Simulation summary

Q: What does DFT-r2SCAN give for a cadmium-for-gallium substitution (site 2 of 4) in In₄Ga₄N₇As [Pm, #6] (x_Cd = 12.5%)?
A: The density of states within about 0.4 eV of the Fermi level is 0.036 states/eV per atom.

Q: What does r2SCAN+D3(BJ) give for a silver-for-indium substitution in fluorite-type AuIn₂ (x_Ag = 12.5%)?
A: The density of states within about 0.4 eV of the Fermi level is 0.357 states/eV per atom.

Task: estimate the r2SCAN-L result for Se substituting for P in CrCoP [Pnma] (1 in 8).
Answer: density of states within about 0.4 eV of the Fermi level 0.850 states/eV per atom, spin polarisation near the Fermi level 46.01 %, net spin moment of the cell 17.07 μB and largest spin moment on one atom 2.132 μB

Q: What does BEEF-vdW give for Mg₆CrNiO₈ [P4/mmm, #123]?
A: The density of states within about 0.4 eV of the Fermi level is 0.132 states/eV per atom, the spin polarisation near the Fermi level is -29.72 % and the largest spin moment on one atom is 3.326 μB.

Task: estimate the HISS result for an aluminum-for-zinc substitution in ZrAgZn₂ [P4/mmm, #123] (substitution level 1/16).
Answer: density of states within about 0.4 eV of the Fermi level 0.419 states/eV per atom

Task: estimate the optB88-vdW result for Pt₄SSe₂Te₅ [P3m1, #156].
Answer: density of states within about 0.4 eV of the Fermi level 0.354 states/eV per atom

Task: estimate the SCAN+rVV10 result for a tungsten-for-zirconium substitution in Hf₃Zr₂CN₄ [C2/m, #12] (substitution level 1/6).
Answer: density of states within about 0.4 eV of the Fermi level 0.300 states/eV per atom

Q: What does DFT-PBEsol give for PtAg₄ [I4/m, #87]?
A: The density of states within about 0.4 eV of the Fermi level is 0.291 states/eV per atom.

Q: What does r2SCAN+D3(BJ)+SOC give for a gallium-for-tin substitution (site 2 of 2) in ZrNbSn₂S₈ [Pm, #6] (substitution level 1/8)?
A: The density of states within about 0.4 eV of the Fermi level is 0.188 states/eV per atom.

Task: estimate the DFT-r2SCAN result for an iron-for-cobalt substitution in CaCo₂BP [I4mm, #107] (substitution level 1/10).
Answer: density of states within about 0.4 eV of the Fermi level 0.403 states/eV per atom

Q: What does DFT-r2SCAN give for a silver-for-copper substitution in Ni₃Cu [P4/mmm, #123] (substitution level 1/8)?
A: The density of states within about 0.4 eV of the Fermi level is 0.998 states/eV per atom, the spin polarisation near the Fermi level is -68.96 %, the net spin moment of the cell is 15.67 μB and the largest spin moment on one atom is 0.805 μB.

Task: estimate the DFT-HSE06 result for Cd substituting for Co in fluorite-type CoSi2 [Fm-3m] (1 in 16).
Answer: density of states within about 0.4 eV of the Fermi level 0.232 states/eV per atom

Task: estimate the DFT-r2SCAN result for a neutral Sc vacancy in MgSc2Hf [P4/mmm] (48-atom cell).
Answer: density of states within about 0.4 eV of the Fermi level 0.974 states/eV per atom

Task: estimate the DFT-HSE06 result for Ca₂RhAgN [P4/mmm, #123].
Answer: density of states within about 0.4 eV of the Fermi level 0.314 states/eV per atom

Task: estimate the rVV10 result for an yttrium-for-zirconium substitution in ZrTiTe₄ [P2/m, #10] (substitution level 1/4).
Answer: density of states within about 0.4 eV of the Fermi level 0.411 states/eV per atom

Task: estimate the DFT (LDA) result for a chromium-for-molybdenum substitution (site 1 of 2) in ZrV₃Mo₂N₆ [P3m1, #156] (x_Cr = 25%).
Answer: density of states within about 0.4 eV of the Fermi level 0.551 states/eV per atom

Task: estimate the TM result for Nb substituting for Ti (site 4 of 8) in Ti8Al2C3N3 [P3m1] (4.17% Nb).
Answer: density of states within about 0.4 eV of the Fermi level 0.399 states/eV per atom

Task: estimate the DFT-PBEsol result for a carbon-for-nitrogen substitution (next to 3 Mo and 3 Ti) in TiMo₂RuN₄ [P-3m1, #164] (substitution level 1/16) (remark: doubtful: the cells may differ in a second way, such as a distortion that only some of them made, so their differences needn't come from the stated change).
Answer: density of states within about 0.4 eV of the Fermi level 0.606 states/eV per atom

Task: estimate the DFT-r2SCAN result for substitutional iridium in Fe [Fm-3m, #225] (substitution level 1/27).
Answer: density of states within about 0.4 eV of the Fermi level 0.718 states/eV per atom, spin polarisation near the Fermi level -67.02 % and largest spin moment on one atom 2.829 μB

Q: What does DFT-HSE06 give for a cobalt-for-chromium substitution in TaCrB₄ [P6/mmm, #191] (substitution level 1/4) (remark: doubtful)?
A: The density of states within about 0.4 eV of the Fermi level is 0.152 states/eV per atom, the spin polarisation near the Fermi level is -2.45 %, the net spin moment of the cell is 10.35 μB and the largest spin moment on one atom is 2.850 μB.

Q: What does optB88-vdW give for La₃Rh₂Pt₇ [C2/m, #12]?
A: The density of states within about 0.4 eV of the Fermi level is 0.761 states/eV per atom.

Q: What does DFT-HSE06 give for Co2Pt [I4/mmm] (remark: doubtful: the cells may be in different spin or electronic states, so their differences needn't come from the stated change)?
A: The density of states within about 0.4 eV of the Fermi level is 0.395 states/eV per atom, the spin polarisation near the Fermi level is -37.91 % and the largest spin moment on one atom is 2.135 μB.

Q: What does DFT-HSE06 give for Nb8CuRh7 [C2/m] (far pair)?
A: The density of states within about 0.4 eV of the Fermi level is 0.683 states/eV per atom.

Task: estimate the DFT-r2SCAN result for neutral antisite silicon on the nickel sublattice in Nb₂Ni₃Si [R-3m, #166] (24-atom supercell).
Answer: density of states within about 0.4 eV of the Fermi level 1.025 states/eV per atom